Crystal, Space group, Functional, Hydrogenic donor binding energy [meV], Effective Bohr radius of a hydrogenic donor [angstrom], Static dielectric constant for point-charge screening
GaAlO3, Pna21, DFT-PBEsol, 28.14, 18.2, 14.0
In2Ge2O7, Fd-3m, DFT (r2SCAN), 9.68, 37.6, 19.8
CaAs2O6, P-31m, DFT (r2SCAN), 102.37, 7.5, 9.6
Sr3SiO5, P4/ncc, DFT (r2SCAN), 53.52, 10.5, 13.0
RbInO2, R-3m, DFT (r2SCAN), 49.00, 14.0, 10.5
Li2GeTeO6, R3, DFT (r2SCAN), 108.46, 6.7, 10.0
ordered Rb0.75Na0.25MgH3, Im-3m, DFT (r2SCAN), 24.67, 17.1, 17.6
LiMg6Zn2ScO10, C2/m, DFT (r2SCAN), 31.64, 15.5, 14.5